DFT results

- orthorhombic HgCd₂Se₂S [Cmc2₁], wavelength: 589: HSE06 with independent particles, at long wavelengths long-wavelength refractive index (HSE06-IPA) 2.48, Δn(ω→0) (IPA on HSE06 bands) 0.016